Simulation summary

Within r2SCAN+D3(BJ), silicon at the indium position in CuAu-ordered copper indium disulfide (1 in 8) is found to have a substitutional energy of 1.6 eV. Ir substituting for Ru in Nb6RuIn in Pm-3 (1 in 4) was studied in vdW-DF-cx (remark: doubtful: it includes the strain energy of another functional's geometry), where its substitutional energy equals -0.9 eV. Within SCAN, lead at the germanium position in ordered BeSn<sub>0.5</sub>Ge<sub>0.5</sub>P<sub>2</sub> in #82 (1 in 4) (remark: doubtful: it includes the strain energy of another functional's geometry) is found to have a substitutional energy of 1.1 eV. Within r2SCAN, antimony at the selenium position (4-fold site) in Cd<sub>3</sub>PbSe<sub>2</sub>Te<sub>2</sub> in #8 (1 in 8) is found to have a substitutional energy of 1.9 eV. Ge substituting for Cd in stannite Cu2CdSiTe4 in I-42m (1 in 4) was studied in SevenNet-0 (machine-learned potential), where its substitutional energy equals 0.9 eV. Barium at the rubidium position in VRb<sub>2</sub>F<sub>4</sub> in #139 (1 in 8) was studied in TM (remark: doubtful: it includes the strain energy of another functional's geometry), where its substitutional energy equals -2.3 eV. P substituting for C in Ta2GaC MAX phase in P63/mmc (1 in 8) was studied in r2SCAN (remark: doubtful), where its substitutional energy equals 2.4 eV. Bismuth at the scandium position (next to 3 Se) in Co<sub>2</sub>Sc<sub>7</sub>Se<sub>2</sub> in #44 (1 in 21) was studied in PBEsol, where its substitutional energy equals 0.7 eV. Pt substituting for Pd (site 4 of 5) in TaFePd14 in P4/mmm (1 in 28) was studied in r2SCAN+rVV10 (remark: doubtful: it includes the strain energy of another functional's geometry), where its substitutional energy equals -0.3 eV. Si substituting for B in In2AlBSb4 in Pmm2 (1 in 4) was studied in mBEEF (remark: doubtful: it includes the strain energy of another functional's geometry), where its substitutional energy equals -0.9 eV. Within HSE06, palladium at the copper position (site 6 of 6) in Cu<sub>11</sub>Sb<sub>3</sub> in #6 (1 in 22) (remark: doubtful) is found to have a substitutional energy of -0.9 eV. Bi substituting for Ca in CaPdF4 in I4/mcm (1 in 4) was studied in PET-OMat-S (machine-learned potential), where its substitutional energy equals 5.0 eV. Within r2SCAN, selenium at the titanium position in β-dibarium titanate (1 in 4) is found to have a substitutional energy of 8.1 eV. Within r2SCAN+D4, S substituting for P (next to 2 Ga and 2 In) in In2GaAlP4 in Amm2 (1 in 24) (remark: doubtful) is found to have a substitutional energy of 0.3 eV. Germanium at the antimony position (site 2 of 2) in ordered In<sub>0.75</sub>Al<sub>0.25</sub>As<sub>0.5</sub>Sb<sub>0.5</sub> in #156 (1 in 8) was studied in PET-MAD-S 1.6+D3(BJ) (machine-learned potential), where its substitutional energy equals 0.5 eV. Cobalt at the gallium position in wurtz-stannite GaCd<sub>2</sub>AgS<sub>4</sub> (1 in 4) was studied in r2SCAN+rVV10 (remark: doubtful: it includes the strain energy of another functional's geometry), where its substitutional energy equals 2.0 eV. Within PET-OMat-S (machine-learned potential), aluminum at the carbon position in MgK<sub>2</sub>C<sub>2</sub>O<sub>6</sub> in #166 (1 in 8) is found to have a substitutional energy of -0.3 eV. Silver at the copper position in AlCuV<sub>2</sub> in #123 (1 in 8) was studied in r2SCAN, where its substitutional energy equals 0.9 eV. Sb substituting for Bi in Mg2InBi in P4/mmm (1 in 8) was studied in r2SCAN+SOC (remark: doubtful: it includes the strain energy of another functional's geometry), where its substitutional energy equals -0.3 eV. Within PBEsol, cadmium at the palladium position (site 6 of 7) in Pd<sub>13</sub>B<sub>2</sub> in #2 (1 in 26) is found to have a substitutional energy of -0.5 eV. Niobium at the copper position in delafossite CuLaO<sub>2</sub> (1 in 8) was studied in SevenNet-l3i5 (machine-learned potential), where its substitutional energy equals 2.0 eV. S substituting for N (next to 1 Ge and 2 Si) in GeSiN2O in Pmm2 (1 in 16) was studied in r2SCAN, where its substitutional energy equals 2.4 eV. Within HSE06, lead at the arsenic position in PdAsO<sub>4</sub> in #109 (1 in 6) is found to have a substitutional energy of 0.8 eV. Lead at the barium position in ZrSc<sub>2</sub>BaO<sub>6</sub> in #31 (1 in 4) was studied in HSE06, where its substitutional energy equals 3.9 eV.